HSE06 ΔSCF on r²SCAN+rVV10 geometries gives a surface Al atom (bonded to 3 N, and to F of the adsorbate; 0.2 Å below the adsorbate-free surface's top heavy atom; one of 2 alike) beside intact adsorbed hexafluoroacetylacetone (enol) on bare AlN(10-10) surface (surface coverage 1.08 nm⁻²) (remark: its lab check passed, but had no case like this; its calibration, in a metal, may not carry over; at best metastable, as a reacted form is lower) a core-level Al 2p3/2 binding energy (from the vacuum level of the adsorbate-free surface, calibrated to one measured line) of 78.24 eV.
RPBE ΔSCF on r²SCAN+rVV10 geometries gives a surface Al atom (bonded to 8 Al, and to N of the adsorbate; 0.1 Å above the adsorbate-free surface's top heavy atom; one of 2 alike) beside intact adsorbed NO on adsorbate-free Al (111) facet (surface coverage 0.91 nm⁻²) (remark: its lab check passed, but had no case like this; at best metastable, as a reacted form is lower) a core-level Al 2p3/2 binding energy (from the Fermi level, calibrated to one measured line) of 72.77 eV and a core-level Al 2p3/2 binding-energy shift (relative to the substrate's own line) of 0.13 eV.
r²SCAN ΔSCF on r²SCAN+rVV10 geometries gives a surface Al atom (bonded to 3 O and F, and to F of the adsorbate; 3.2 Å below the adsorbate-free surface's top heavy atom) beside reacted F2 (split into 2 × F (on Al)) on am-Al2O3 with a surface F concentration of 7.2 at./nm² (surface coverage 0.90 nm⁻²) (remark: its lab check passed, but had no case like this; one small patch, and a learned potential made the glass; the surface is metastable, as it has a lower form; its calibration, in a metal, may not carry over; other products may be lower) a core-level Al 2p3/2 binding energy (from the vacuum level of the adsorbate-free surface, calibrated to one measured line) of 82.07 eV.
r²SCAN ΔSCF on r²SCAN+rVV10 geometries predicts that an Al atom (in C4H10AlO; bonded to O and C, and to 3 O of the surface) of the adsorbed product of the step O-H* + AlMe2(OiPr) → O-AlMe(OiPr)* + CH4 on hydroxylated monoclinic ZrO2(001), with 7.5 bridging OH per nm² (coverage 0.93 per nm²) (remark: its lab check passed, but had no case like this; its calibration, in a metal, may not carry over; the product may have lower forms) has a core-level Al 2p3/2 binding energy (from the vacuum level of the adsorbate-free surface, calibrated to one measured line) of 78.35 eV.